Simulation summary

[PBEsol, with HSE06's band energies] trigonal Mg2O3Zn (P-3m1, no. 164): electron weighted mobility μw (mobility × DOS mass^(3/2)) = 37 cm²/(V s), electron mobility μn parallel to c (tetragonal, trigonal or hexagonal symmetry) = 210 cm²/(V s)
[PBEsol, with HSE06's band energies] chalcopyrite zinc silicon arsenide: electron weighted mobility μw (mobility × DOS mass^(3/2)) = 190 cm²/(V s), electron mobility μn parallel to c (tetragonal, trigonal or hexagonal symmetry) = 270 cm²/(V s), CB valley factor = 1.9
[PBEsol, with HSE06's band energies] Ca3SnTe4 (P4/mmm): electron weighted mobility μw (mobility × DOS mass^(3/2)) = 42 cm²/(V s), μ(m*_DOS/m0)^(3/2) for holes = 87 cm²/(V s), in-plane hole mobility (ab plane of a tetragonal, trigonal or hexagonal crystal) = 380 cm²/(V s), electron mobility μn parallel to c (tetragonal, trigonal or hexagonal symmetry) = 14 cm²/(V s), ambipolar carrier mobility = 195.1 cm²/(V s)
[PBEsol, with HSE06's band energies] CsErO2 (P63/mmc): electron weighted mobility μw (mobility × DOS mass^(3/2)) = 63 cm²/(V s), electron mobility μn parallel to c (tetragonal, trigonal or hexagonal symmetry) = 33 cm²/(V s)
[PBEsol, with HSE06's band energies] AgMg2AlTe4 (I-42m): electron weighted mobility μw (mobility × DOS mass^(3/2)) = 44 cm²/(V s), electron mobility μn parallel to c (tetragonal, trigonal or hexagonal symmetry) = 620 cm²/(V s)
[PBEsol, with HSE06's band energies] tetragonal AgBO4Zn2 (I-42m, no. 121): electron weighted mobility μw (mobility × DOS mass^(3/2)) = 32 cm²/(V s), electron mobility μn parallel to c (tetragonal, trigonal or hexagonal symmetry) = 150 cm²/(V s)
[PBEsol, with HSE06's band energies] chalcopyrite cadmium silicon arsenide: electron weighted mobility μw (mobility × DOS mass^(3/2)) = 110 cm²/(V s), mobility of electrons parallel to the crystallographic c axis = 5000 cm²/(V s)
[PBEsol, with HSE06's band energies] defect chalcopyrite HgGa2Se4 (I-4): electron weighted mobility μw (mobility × DOS mass^(3/2)) = 33 cm²/(V s), mobility of electrons parallel to the crystallographic c axis = 460 cm²/(V s)
[PBEsol, with HSE06's band energies] hexagonal CsO2Sm (P6_3/mmc, no. 194): electron weighted mobility μw (mobility × DOS mass^(3/2)) = 55 cm²/(V s), electron mobility μn parallel to c (tetragonal, trigonal or hexagonal symmetry) = 31 cm²/(V s)
[PBEsol, with HSE06's band energies] rhombohedral Ba2ClP (R-3m, no. 166): electron weighted mobility μw (mobility × DOS mass^(3/2)) = 41 cm²/(V s), electron mobility μn parallel to c (tetragonal, trigonal or hexagonal symmetry) = 32 cm²/(V s)